DFT results

At the MACE-MPA-0 (machine-learned potential) level, HfFeGe (space group P4/nmm) (remark: without LO-TO splitting) shows a highest phonon wavenumber at q = 0 (without LO–TO splitting) of 267 1/cm.
At the r2SCAN level, Hf5NbRh4 (space group P4/mmm) shows a formation enthalpy of -0.7 eV/atom.
At the MS-B86bl level, the Va_Se⁰ defect in Al2SSe2 (space group #44) (45-atom cell, chemical potentials of the pure elements) (remark: doubtful: it includes the strain energy of another functional's geometry) shows a formation enthalpy of 3.5 eV.
At the PBEsol level, the (101) Au2SiTe4 surface (space group #121) (thickness t = 10.4 Å) shows a surface energy of 0.3 J m⁻².
According to TPSS, the Al_Ti⁰ defect in TiAl3N4 (space group #139) (40-atom supercell) has a DOS within ~0.4 eV of EF of 0.233 states/eV per atom.
At the MS1 level, the (010) SnTiO3 surface (space group #11) (thickness t = 5.6 Å) (remark: doubtful: it includes the strain energy of another functional's geometry) shows a surface energy of 0.6 J m⁻².
At the r2SCAN level, MnRuFeGa (space group #160) shows a DOS within ~0.4 eV of EF of 0.784 states/eV per atom and a largest single-site spin moment (m_max) of 3.257 μ_B.
According to PBEsol+DMFT, a neutral Ag vacancy in Zr4CoAg (space group P4/mmm) (24-atom cell) has a maximum dynamically screened moment of a d shell in the paramagnetic state of 0.684 μ_B and a largest unscreened (instantaneous) d-shell local moment of 1.545 μ_B.
According to HISS, the (11-20) Ba4CaTe5 surface (space group #166) (thickness t = 7.2 Å) has a calculated bandgap of 1.9 eV.
At the HSE06 level, the Ir_Mg defect (4-fold site) in Mg2SiO4 (space group #36) (on 1 of 12 sublattice sites) (remark: doubtful: it includes the strain energy of another functional's geometry) shows a substitutional energy of 7.0 eV.
According to r2SCAN, Nb substituting for Ta (site 1 of 3) in TaMoC2 (space group P3) (1 in 9) has a substitutional energy of 0.1 eV.
According to r2SCAN+D3(BJ)+SOC, a neutral V-on-Ta antisite (site 1 of 3) in Ta3V4Sn (space group P4/mmm) (32-atom cell) has a DOS within ~0.4 eV of EF of 1.066 states/eV per atom.
At the r2SCAN+SOC level, Ba3ZnInGe2 (space group #15) shows a calculated bandgap of 0.0 eV.
At the LDA level, the (010) Ca2NiCuSn4 surface (space group #38) (thickness t = 4.4 Å) (remark: doubtful: it includes the strain energy of another functional's geometry) shows a surface energy of 0.8 J m⁻².
According to r2SCAN, Mg4HfZrTi2O12 (space group #146) has a CBM effective mass of 4.90 m_0.
According to PBEsol, the (100) surface of TiSiO4 (space group P-421m) (4.4 Å film) has an IP of 8.0 eV.
At the r2SCAN level, SrSnS2 (space group #8) shows a unit cell dimension a of 6.009 angstrom, a cell length b of 5.952 angstrom, a length of lattice vector c of 6.012 angstrom and an angle β between the conventional lattice vectors a and c of 92.31 degrees.
At the HSE06 level, Hf8Ni4AsP3 (space group #8) shows a calculated bandgap of 0.0 eV.
At the PBEsol level, Ag substituting for Au (site 1 of 3) in Sr2MgAu4Ge3 (space group P-4m2) (1 in 16) shows a DOS within ~0.4 eV of EF of 0.397 states/eV per atom.
According to r2SCAN+SOC, Li substituting for Si in Ta2Si (space group I4/mcm) (1 in 8) has a DOS within ~0.4 eV of EF of 0.529 states/eV per atom.
At the PBEsol level, IrAg2Zn8 (space group #71) shows a volume per atom of 15 A^3/atom.
According to HSE12s+SOC, a thin film exposing the (110) face of La3AuZn2 (approximately 8 Å thick) has a DOS within ~0.2 eV of EF of 0.877 states/eV per atom.
According to HSE06, the (100) MgGaNO surface (space group #29) (thickness t = 5.6 Å) has a nearest-neighbor distance averaged over all atoms of 1.850 angstrom, a film thickness measured between the outermost atomic centers of 3.849 angstrom and a closest atom–atom distance of 1.793 angstrom.
According to PBEsol, Rb2LiCdF6 (space group #225) has a GH of 19.27 GPa, an E_Hill of 50.38 GPa, a stiffness matrix element C11 of 64.17 GPa, a stiffness matrix element C12 of 33.18 GPa, a stiffness matrix element C44 of 22.29 GPa and a Poisson's ratio (Voigt–Reuss–Hill average) of 0.307.